Computed values

compound, symmetry, case, method, isotropic ¹⁴N hyperfine coupling a [MHz], axial ¹⁴N hyperfine coupling b (A∥ = a + 2b) [MHz], quadrupole coupling eQVzz/h of ¹⁴N [MHz], net spin on the atom (in its Voronoi cell) [electrons]
β-silicon nitride, P6_3/m, "antisite nitrogen on the silicon sublattice, charge -2, spin 1/2, about C1 symmetry, nucleus: N with 2 Si at 1.61 to 1.62 Å, 2.58 Å from the atom with the most spin", DD-PBE0 on HSE06 geometries, 6.29, 1.50, 1.00, 0.026